| crystal | system | theory | remark | initial-state contribution to the O 1s binding energy shift from the average over O atoms in the defect-free film [eV] | initial-state contribution to the O 1s binding energy shift, referenced to the same atom with no defect present [eV] |
|---|---|---|---|---|---|
| amorphous InGaZnO4 | O atom (bonded to 1 In, 2 Ga and 1 Zn; 2.98 Å from the defect) at an O vacancy (charge 0; the missing O was bonded to 1 In, 1 Ga and 1 Zn; nearest metals Zn at 1.7 Å, Ga at 1.7 Å, In at 2.5 Å, Ga at 2.6 Å and In at 2.9 Å) | DFT (r2SCAN) | not checked against measurements; a learned potential made the glass; includes a lasting rearrangement of the glass; with the core hole its sign may differ | 0.25 | 0.29 |